Simulation summary

[PET-OMat-S (machine-learned potential)] NaPbIrH6 in F-43m, cubic, Mn-on-Ir substitution, substituted fraction x = 1/4: ΔE_sub = 2.10 eV
[DFT-r2SCAN] Sr2Pd2Zn3 in C2/m, (010) surface, 10.3 Å film: specific surface energy = 0.94 J/m^2
[DFT-PBEsol] RbBeI3(0 0 1) slab in C2/m, monoclinic, t_film = 18.0 Å: ionization potential (IP) = 5.67 eV
[DFT-PBEsol] Pd5Ag in P4/mmm, tetragonal: mean atomic volume = 14.9 Å³/atom
[rev-vdW-DF2] Ta3Nb2VC6 in C2/m, monoclinic, neutral Nb vacancy defect, 36-atom host supercell, chemical potentials taken from the elemental phases (remark: doubtful: it includes the strain energy of another functional's geometry): energy of formation = 4.30 eV
[MACE-MPA-0 (machine-learned potential)] Ga4Al4N7P in Pm, monoclinic, Ge-on-Al substitution (site 1 of 4), substituted fraction x = 1/8: ΔE_sub = 2.61 eV
[DFT-r2SCAN] Ti4Cu2O in Fd-3m, Ag substituting for Ti (6-fold site), 1 in 16: lattice parameter a = 11.41 angstrom, average bond length at the dopant site (6 nearest neighbors) = 2.506 angstrom, lattice volume change on a per-atom basis = 0.531 %
[N12] La2Ru2Ga2C in C2/m, monoclinic (remark: doubtful: it includes the strain energy of another functional's geometry): ΔEf = -0.52 eV per atom
[WC] RbSrCl2Br(1 0 0) slab in P4/mbm, tetragonal, t_film = 7.6 Å: electron affinity χ = 2.09 eV
[DFT-HSE06] ordered InP0.6As0.2Sb0.2 in Cm, monoclinic, neutral P vacancy defect (site 3 of 3), 30-atom host supercell, chemical potentials taken from the elemental phases (remark: doubtful: it includes the strain energy of another functional's geometry): energy of formation = 2.99 eV
[DFT-PBEsol] Co2Ni(1 1 0) slab in I4/mmm, tetragonal, t_film = 8.6 Å: average nearest-neighbor distance = 2.396 angstrom, distance between the top and bottom atomic planes of the slab = 6.838 angstrom, minimum distance between any two atoms = 2.377 angstrom
[HISS+SOC] ordered Ba0.5Sr0.25Ca0.25(1 1 0) slab in P4mm, tetragonal, t_film = 13.5 Å: average DOS within approximately ±0.2 eV of the Fermi level = 1.136 states/eV per atom
[DFT-r2SCAN] SrLa4Pt4(1 0 0) slab in I4/m, tetragonal, t_film = 4.8 Å: specific surface energy = 0.73 J/m^2
[DFT-r2SCAN] Ti4Ni3PtGe4 in P-43m, cubic: ΔEf = -0.79 eV per atom
[DFT-r2SCAN] ZrNb2CN2 in P-3m1, trigonal: mean atomic volume = 11.4 Å³/atom
[PET-OMat-S (machine-learned potential)] ordered PbS0.125Se0.75Te0.125 in Cmmm, orthorhombic, neutral Pb vacancy defect (next to 1 S and 5 Se), 32-atom host supercell, chemical potentials taken from the elemental phases: energy of formation = 1.89 eV
[DFT-HSE06] HfZr2C3(10-10) slab in P-3m1, trigonal, t_film = 14.2 Å: theoretical VBM–CBM gap = 0.00 eV
[SG4] Ba3ScPb2O9 in P-3m1, trigonal, neutral Ba vacancy defect (site 2 of 2), 30-atom host supercell, chemical potentials taken from the elemental phases: energy of formation = 9.20 eV
[r2SCAN+D3(BJ)] ordered GaAs0.5Sb0.5 in P21, monoclinic: mean atomic volume = 20.6 Å³/atom
[SevenNet-l3i5 (machine-learned potential)] RuIr2Co2(10-10) slab in P-3m1, trigonal, t_film = 9.2 Å: specific surface energy = 2.63 J/m^2
[DFT-HSE06] CaZnGe in P31m, neutral Zn-on-Ge antisite (3-fold site), 27-atom cell: average DOS within approximately ±0.4 eV of the Fermi level = 0.164 states/eV per atom
[DFT (LDA)] SrZnC2N4 in P21/m, monoclinic, S-on-N substitution (site 2 of 3), substituted fraction x = 1/16 (remark: doubtful: it includes the strain energy of another functional's geometry): ΔE_sub = 2.45 eV
[DFT-r2SCAN] WPt5(10-10) slab in R32, rhombohedral, t_film = 4.2 Å: work function Φ = 5.14 eV
[DFT-PBEsol] AuInBi in C2/m, monoclinic: average DOS within approximately ±0.4 eV of the Fermi level = 0.383 states/eV per atom
[LAK] K2AgAuS2(1 0 0) slab in C2/m, monoclinic, t_film = 12.1 Å: ionization potential (IP) = 4.17 eV
[DFT-PBEsol] Y2PtGa2 in C2/m, monoclinic: bulk modulus B = 95 GPa
[HSE12s] Mn5Ge, slab cut parallel to the (100) plane, ca. 7 Å thick: total magnetic moment per atom = 3.25 μB per atom
[vdW-DF2] ordered PtSSe0.75Te0.25 in Pm, monoclinic, neutral antisite S on the Pt sublattice (site 2 of 4), 24-atom host supercell, chemical potentials taken from the elemental phases (remark: doubtful: it includes the strain energy of another functional's geometry): energy of formation = 2.07 eV
[HISS] Ca6Pt5Au in Immm, orthorhombic: theoretical VBM–CBM gap = 0.00 eV
[optB88-vdW] RuIr2Si2 in P-3m1, Au substituting for Ir, 1 in 12: average DOS within approximately ±0.4 eV of the Fermi level = 0.449 states/eV per atom
[MACE-MPA-0 (machine-learned potential)] Ir3Zn(11-20) slab in P-6m2, hexagonal, t_film = 4.1 Å: specific surface energy = 2.26 J/m^2
[DFT-r2SCAN] WNi3(10-10) slab in P63/mmc, hexagonal, t_film = 8.7 Å: average nearest-neighbor distance = 2.442 angstrom, distance between the top and bottom atomic planes of the slab = 7.206 angstrom, minimum distance between any two atoms = 2.397 angstrom